Calculations on a (113) slab of Cu<sub>13</sub>Al<sub>3</sub> [#123] with r2SCAN meta-GGA yield a surface energy of 1.6 J/m2.
Calculations on ScNbNi<sub>2</sub>Sn<sub>2</sub> [#160] with r²SCAN+rVV10 yield a density of 7.55 g/cm³, an energy above competing phases of -105 meV/atom and a cohesive energy of 5.22 eV/atom.
Calculations on Sc2HCl2 [C2/m] with r2SCAN meta-GGA yield a width of the clear window above the lowest plasmon of 0.33 eV, a width of the hyperbolic range of photon energy of 0.16 eV, a chroma C* of 2, a lightness L* of 63, a redness a* of -1 and a yellowness b* of -2.
Calculations on Ti<sub>6</sub>AlSi [#187] with r2SCAN meta-GGA yield a net magnetic moment of 0.0 μB/atom.
With r2SCAN meta-GGA, we obtain for Ca<sub>4</sub>ZnFe<sub>3</sub>Si<sub>8</sub>O<sub>24</sub> [#3] a depth of absorption at 30.4 nm by TDDFT of 15.2 nm, a depth of absorption at 58.4 nm by TDDFT of 7.0 nm, a reflectance at 30.4 nm by TDDFT of 1.76 % and a reflectance at 58.4 nm by TDDFT of 12.7 %.
Calculations on Na<sub>2</sub>GeO<sub>3</sub> [#36] with r²SCAN's bands fitted to HSE06's (with spin-orbit coupling) yield a band gap of the bands used, in HSE06 with spin-orbit coupling of 4.89 eV.
With derived from AMSET without the carriers' screening of phonons (r²SCAN's bands fitted to HSE06's, with spin-orbit coupling), and from the phonons' Boltzmann equation (r²SCAN), we obtain for ordered AgAlTe<sub>0.5</sub>S<sub>1.5</sub> [#5] a peak figure of merit with electrons at 900 K for the lattice scaled from 300 K of 0.956.
Calculations on Gd<sub>5</sub>Te<sub>7</sub> [#2] with r2SCAN meta-GGA yield a density of 6.63 g/cm³, an energy above competing phases of 1 meV/atom, a cohesive energy of 4.65 eV/atom and a states at Fermi level of 0.32 per eV per atom.
Calculations on Mg2CdSe3 [Cmc21] with HSEsol yield an electronic permittivity of 4.78, a lowest optical vibration at Γ of 45 cm⁻¹ and a highest vibration at Γ, with the longitudinal shift of 328 cm⁻¹.
Calculations on minrecordite CaZn(CO<sub>3</sub>)<sub>2</sub> with r2SCAN meta-GGA yield a bulk modulus of 106 GPa.
With r²SCAN+rVV10, with independent particles, we obtain for Sc<sub>3</sub>Si<sub>5</sub> [#189] a film's extinction coefficient k at 365 nm of 3.38 and a film's refractive index n at 365 nm of 2.35.
With HSE06 hybrid DFT, we obtain for CdIn2GeAs4 [I-42m] a theoretical band gap of 0.5 eV.
With r2SCAN meta-GGA, we obtain for Ti<sub>6</sub>AlGe [#187] a theoretical band gap of 0.0 eV.
With r²SCAN+rVV10, we obtain for CaAs<sub>2</sub>P [#2] (temperature: 300) (remark: without scattering by electrons) a lattice thermal conductivity in its best direction at 300 K by the Boltzmann equation in r2SCAN of 4.75 W/(m K), a mean lattice thermal conductivity with one isotope of each element at 300 K by the Boltzmann equation in r2SCAN of 3.14 W/(m K), a lattice thermal conductivity along a at 300 K by the Boltzmann equation in r2SCAN of 2.29 W/(m K), a lattice thermal conductivity along b at 300 K by the Boltzmann equation in r2SCAN of 2.63 W/(m K) and a lattice thermal conductivity along c at 300 K by the Boltzmann equation in r2SCAN of 4.73 W/(m K).
With Meep, on r²SCAN with the gap of HSE06, we obtain for CaCrO<sub>3</sub> [#62] a wire-grid extinction ratio at 248 nm of 23.4 dB and a wire-grid transmittance at 248 nm of 50 %.
Calculations on NaCu(SO<sub>4</sub>)F [#15] (element: O, hole: whole) with r²SCAN+U, with a whole hole yield a first inflection of the O K edge in r2SCAN+U of 531.1 eV, a first peak of the O K edge in r2SCAN+U of 531.52 eV, a cross-section at the first peak of the O K edge in r2SCAN+U of 0.17 Mb and a tallest peak of the O K edge in r2SCAN+U of 536.5 eV.
With r²SCAN+rVV10, we obtain for tungstenite (WS<sub>2</sub>) [#194] a net magnetic moment of 0.0 μB/atom.
Calculations on hexagonal Mn<sub>3</sub>Ge with r²SCAN+DMFT at 600 K with a fixed double counting, paramagnetic, from the conductivity under 0.5 eV yield a plasma energy of the conductivity under 0.5 eV by DMFT of 3.68 eV.
With r²SCAN+rVV10, we obtain for a (010) slab of Tb<sub>3</sub>As<sub>2</sub>S [#71] a surface energy of 0.9 J/m2.
With r2SCAN meta-GGA, we obtain for a (112) slab of Mg<sub>2</sub>GeS<sub>4</sub> [#82] a surface energy of 0.6 J/m2.
With r2SCAN meta-GGA, we obtain for Ga4Cr2O9 [P-3c1] a density of 6.03 g/cm³, an energy above competing phases of 28 meV/atom and a cohesive energy of 5.10 eV/atom.
With r²SCAN, from the Fermi surface, we obtain for ordered Hf<sub>0.25</sub>Zr<sub>0.75</sub>C [#221] a mean plasma frequency of 2.91 eV.
With HSE06 hybrid DFT, we obtain for Gd4Al4O11 [Pm] a theoretical least direct gap of 2.52 eV and a theoretical band gap with spin-orbit coupling of 2.23 eV.
With fully quasi-harmonic phonons in HSE06 (with r²SCAN's k-mesh correction), we obtain for InAl<sub>2</sub>N<sub>3</sub> [#36] a mean linear thermal expansion at 300 K in the full quasi-harmonic approximation by HSE06 of 3.4 10⁻⁶/K.